First-principles data

r2SCAN gives tetragonal AlCrO6Pd (space group P42nm, #102) an rms vibrational amplitude of palladium along a single axis at T = 0 K of 0.027 Å, an rms vibrational amplitude of aluminum along a single axis at T = 0 K of 0.043 Å, an rms vibrational amplitude of chromium along a single axis at T = 0 K of 0.035 Å and an rms vibrational amplitude of oxygen along a single axis at T = 0 K of 0.050 Å.

r²SCAN+rVV10 predicts that tetragonal Ag2BeSe4Sn (space group I-4, #82) has an rms vibrational amplitude of silver along a single axis at T = 0 K of 0.055 Å, an rms vibrational amplitude of beryllium along a single axis at T = 0 K of 0.072 Å, an rms vibrational amplitude of tin along a single axis at T = 0 K of 0.040 Å and an rms vibrational amplitude of selenium along a single axis at T = 0 K of 0.046 Å.

r2SCAN gives tetragonal SiTi2 (space group I4/mcm, #140) an rms vibrational amplitude of titanium along a single axis at T = 0 K of 0.041 Å and an rms vibrational amplitude of silicon along a single axis at T = 0 K of 0.044 Å.

r2SCAN predicts that HfZrON2 (space group I4mm) has an rms vibrational amplitude of hafnium along a single axis at T = 0 K of 0.028 Å, an rms vibrational amplitude of zirconium along a single axis at T = 0 K of 0.032 Å, an rms vibrational amplitude of oxygen along a single axis at T = 0 K of 0.070 Å and an rms vibrational amplitude of nitrogen along a single axis at T = 0 K of 0.052 Å.